Compound, Space group, Case, Functional, Remark, Result, experimental value
InAlAsBi, P2221, -, r²SCAN, without LO-TO splitting, highest Γ-point phonon frequency 316 1/cm, -
ScTiZr6Cu4, "I4mm, no. 107", -, PET-MAD-S 1.6 (machine-learned potential), -, K0 93 GPa, -
NbRuNiAl, "F-43m, no. 216", -, r²SCAN, -, density of states N(E) averaged over approximately EF ± 0.2 eV 0.927 states/eV per atom; average Fermi velocity 2.958 10⁵ m/s, -
K2SrSnS4, "I-42m, no. 121", "(001) biaxial strain, ε∥ = -4.5%, ε⊥ = 0", r²SCAN, -, average distance from each atom to its closest neighbor 2.638 angstrom; shortest K–neighbor distance in the first coordination shell 3.050 angstrom; maximum distance from K to its first-shell neighbors 3.677 angstrom, -
Ca2Cd2ZnTe5, "R3m, no. 160", -, PET-OMat-S+D3(BJ) (machine-learned potential), -, formation energy -0.70 eV atom⁻¹, -
B5N2P2As, "I-4m2, no. 119", -, r²SCAN, -, volume 9.6 A^3/atom, -
Ga2Al2BSb5, R3m, -, GGA-PBEsol, -, formation energy 0.09 eV atom⁻¹, -
Sr4AgAs, "P2/m, no. 10", -, r²SCAN+D3(BJ), -, density of states N(E) averaged over approximately EF ± 0.2 eV 0.570 states/eV per atom; Voigt–Reuss–Hill shear modulus 7.89 GPa; Young's modulus E in the Hill approximation 20.72 GPa; νH 0.314; polycrystalline longitudinal sound velocity 2.870 km/s; transverse elastic wave velocity in the polycrystal 1.496 km/s, -
SnGe2Si7, R3m, -, r²SCAN, without LO-TO splitting, highest Γ-point phonon frequency 497 1/cm, -
CaTi2S5, "C2, no. 5", -, r²SCAN+rVV10, doubtful: it includes the strain energy of another functional's geometry, formation energy -1.65 eV atom⁻¹, -
I8BrCl3, "P1, no. 1", "(100) biaxial strain, ε = -0.75%", LDA, -, calculated minimum direct band gap 1.226 eV, -
Cu10InSn, "C2/m, no. 12", "(010) biaxial strain, ε = -2.4%", HSE, doubtful, density of states N(E) averaged over approximately EF ± 0.4 eV 0.212 states/eV per atom, -
Ga2BAlN3As, "Pm, no. 6", -, r²SCAN, -, calculated minimum direct band gap 0.495 eV, -
In5Ga2P3Bi4, "R3m, no. 160", -, PET-MAD-S 1.6 (machine-learned potential), -, elastic constant C44 19.98 GPa; νH 0.316; polycrystalline longitudinal sound velocity 3.326 km/s; transverse elastic wave velocity in the polycrystal 1.727 km/s; Debye characteristic temperature from elastic data 183.1 K, -
CdZn3S3Se, "R3m, no. 160", -, r²SCAN, -, mh* (harmonic average over directions) 0.427 m0, -
Cd2AlPO2, "Cmc21, no. 36", -, r²SCAN+D3(BJ), -, electron effective mass m* 0.17 m0, -
Ga2O3, Pbcn, "+2% uniaxial strain along [001], other dimensions held", DD-r²SCANH, -, calculated minimum direct band gap 5.326 eV, "unstrained Ga2O3 (β, monoclinic, C2/m): smallest direct gap 4.76 eV"
Sc2Se, "P-3m1, no. 164", -, GGA-PBEsol, -, volume 21.9 A^3/atom, -
silver aluminum sulfide, "P3m1, no. 156", "(0001) biaxial strain, ε = -1.5%", WC, -, calculated energy band gap 1.68 eV, "unstrained AgAlS2 (chalcopyrite, I-42d): band gap 3.13 eV"
HfTiNS, P63mc, -, MACE-MPA-0 (machine-learned potential), without LO-TO splitting, highest Γ-point phonon frequency 379 1/cm, -
ordered MgSe0.8Te0.2, "R3m, no. 160", -, HSE, -, calculated minimum direct band gap 2.401 eV; mh* (harmonic average over directions) 0.507 m0, -
CaAg3B, "P-6m2, no. 187", fixed CaPt3B cell, WC+SOC, -, density of states N(E) averaged over approximately EF ± 0.2 eV 0.410 states/eV per atom, -
RuAl2, Pnma, -, LDA, -, density of states N(E) averaged over approximately EF ± 0.4 eV 0.378 states/eV per atom; energy relative to the I4/mmm phase 63.64 meV atom⁻¹, -
copper indium diselenide, "R3m, no. 160", fixed CuInS2 cell, GGA-PBEsol, -, density of states N(E) averaged over approximately EF ± 0.2 eV 0.067 states/eV per atom, -
FeAu2Sb, I4/mmm, -, HSE, not the ground state, density of states N(E) averaged over approximately EF ± 0.2 eV 0.358 states/eV per atom; DOS spin polarization near EF -29.50 %; highest spin moment of any atom 3.518 Bohr magnetons, -
CaAuLiGe2, "I-4m2, no. 119", -, PET-OMat-S (machine-learned potential), -, elastic constant C44 39.30 GPa; νH 0.279; polycrystalline longitudinal sound velocity 3.985 km/s; transverse elastic wave velocity in the polycrystal 2.206 km/s; Debye characteristic temperature from elastic data 270.1 K, -
CaIrMnSi2, I-4m2, -, r²SCAN+rVV10, -, volume 16.4 A^3/atom, -
GeSn3O8, Pmmm, on the lattice of HfSn3O8, HSE, -, calculated minimum direct band gap 1.885 eV, -
CaCoSn, P4/nmm, -, r²SCAN, without LO-TO splitting, highest Γ-point phonon frequency 211 1/cm, -
RuCu3, "P-6m2, no. 187", -, GGA-PBEsol, -, product of resistivity and electron mean free path in the ab plane 5.253 10⁻¹⁶ Ω m²; (ρλ)_c 11.77 10⁻¹⁶ Ω m²; νH 0.351; polycrystalline longitudinal sound velocity 5.388 km/s; transverse elastic wave velocity in the polycrystal 2.582 km/s; Debye characteristic temperature from elastic data 376.9 K, -
SrCuYSe3, "P21/m, no. 11", fixed SrCuBiSe3 cell, revPBE0, -, calculated minimum direct band gap 2.325 eV, -
strontium hexafluorogermanate, "Fm-3m, no. 225", -, GGA-PBEsol, -, formation energy -3.09 eV atom⁻¹, -